{"compound": "α-cristobalite SiO2(101) with 4.9 single silanols per nm²", "system": "reaction O-SiHMe(OEt)* + O3 → O-SiMe(OEt)(OOOH)* (oxidant's insertion; following O-H* + SiHMe(OEt)2 → O-SiHMe(OEt)* + EtOH; the grafted Si is bonded to one O of the surface), 1.63 nm² cell", "method": "transition-state theory on r2SCAN+rVV10", "remark": "not checked against measurements; one determinant describes ozone poorly", "log10 r (r in s⁻¹ per free site), from the gas phase at 1 Torr and 100 °C": 2.3, "log10 r (r in s⁻¹ per free site), from the gas phase at 1 Torr and 200 °C": 2.2, "log10 r (r in s⁻¹ per free site), from the gas phase at 1 Torr and 300 °C": 2.2, "log10 r (r in s⁻¹ per free site), from the gas phase at 1 Torr and 400 °C": 2.2, "lg(k/s⁻¹), adsorbed state → TS, at 100 °C": 8.8, "lg(k/s⁻¹), adsorbed state → TS, at 200 °C": 9.4}
{"compound": "Ge(111), with one H on each top Ge atom", "system": "etch step I(g) → I (on its neighbour Ge), with the surface's Ge-Ge (the named bond) parted, which frees GeI3 (the first reaction of I• near the Ge-Ge back bond of (*Ge)GeI3), 1.25 nm² cell", "method": "transition-state theory on r2SCAN+rVV10", "remark": "this method missed its lab check on barriers; a barrierless path may exist; a lower path may exist; another bond may react more easily; semilocal DFT tends to lower or remove radicals' barriers; without the halogen atom's spin-orbit coupling", "log10 r (r in s⁻¹ per free site) from the gas phase at 1 Torr, 250 °C": 2.3, "log10 r (r in s⁻¹ per free site) from the gas phase at 1 Torr, 600 °C": 3.0}
{"compound": "Si(110), with one H on each top Si atom", "system": "etch step (*Si)(*SiH)2Si(OCH3) + HCl(g) → (*Si)(*SiH)SiCl(OCH3) + *SiH2 (HCl breaking the Si-Si chain bond), 1.25 nm² cell", "method": "transition-state theory on HSE06-D3(BJ)//r2SCAN+rVV10 with a CCSD(T) cluster correction", "remark": "r2SCAN+rVV10 missed its lab check on barriers", "log₁₀ of the barrier-crossing rate (s⁻¹ per free site) from the gas phase at 25 °C and 1 Torr": -24.9, "log₁₀ of the barrier-crossing rate (s⁻¹ per free site) from the gas phase at 250 °C and 1 Torr": -12.9, "log₁₀ of the barrier-crossing rate (s⁻¹ per free site) from the gas phase at 600 °C and 1 Torr": -6.4, "log₁₀[k(25 °C)/s⁻¹] for reaction from the adsorbed complex": -17.7}
{"compound": "a-Si3N4 with 4.3 NH2/nm² and 4.3 NH/nm²", "system": "etch step (*N)SiF3 + HCl(g) → *NH + SiClF3(g) (HCl breaking the last Si-N back bond; once the site has reacted with 2 HF), initial d(Si-F) = 1.57, 1.58, 1.59 Å and d(Si-N) = 1.68 Å at the reacting Si, 1.68 Å bond broken, cell area 1.16 nm²", "method": "transition-state theory on HSE06-D3(BJ)//r2SCAN+rVV10", "remark": "r2SCAN+rVV10 missed its lab check on barriers; a higher saddle may lie on the way; its edge-sharing tetrahedra may be unusually reactive; one patch of a glass that a learned potential made; one site of one small amorphous model; the reference surface relaxed to a lower form; the surface is metastable, as it has a lower form", "log₁₀ of the barrier-crossing rate (s⁻¹ per free site) from the gas phase at 250 °C and 1 Torr": -18.7, "log₁₀ of the barrier-crossing rate (s⁻¹ per free site) from the gas phase at 600 °C and 1 Torr": -10.2}
{"compound": "clean α-Al2O3(1-102) surface", "system": "etch step CF3I(g) → CF3 (on 1 Al and 1 O) + I (on 2 Al) (CF3I breaking its C-I bond), 1.22 nm² supercell", "method": "transition-state theory on HSE06-D3(BJ)//r2SCAN+rVV10", "remark": "not checked against measurements", "log₁₀ of the barrier-crossing rate (s⁻¹ per free site) from the gas phase at 250 °C and 1 Torr": -11.4, "log₁₀ of the barrier-crossing rate (s⁻¹ per free site) from the gas phase at 600 °C and 1 Torr": -6.2, "log₁₀[k(25 °C)/s⁻¹] for reaction from the adsorbed complex": -21.2, "log₁₀[k(250 °C)/s⁻¹] for reaction from the adsorbed complex": -6.7, "log₁₀[k(600 °C)/s⁻¹] for reaction from the adsorbed complex": 1.1}